First-principles data

Crystal & Space group & System & Theory & Strain normal to the (0001) plane [%] \\
\hline
ordered GaTe$_{0.5}$S$_{0.5}$ & #187 & +0.75% biaxial strain in the (0001) plane & PBE+D3(BJ) & -0.509 \\
MgCdZnS3 & P3m1 & +2.4% biaxial strain in the (0001) plane & DFT (PBE) & -1.695 \\